{"compound": "m-ZrO2 (111) slab in vacuum (P21/c, 6 cation layers)", "system": "bare, doped with 1 La for Zr and 1 interstitial H per 49 Å² cell, dopants in the outermost cation layer", "method": "r2SCAN on r2SCAN+rVV10 geometries", "remark": "not checked against measurements", "energy of solution of hexagonal La2O3 with uptake of H2O and formation of monoclinic ZrO2 [eV per La]": -1.775, "vacuum-level step change ΔΔE_vac (doped minus undoped, dopant side minus opposite side) [eV]": -0.97}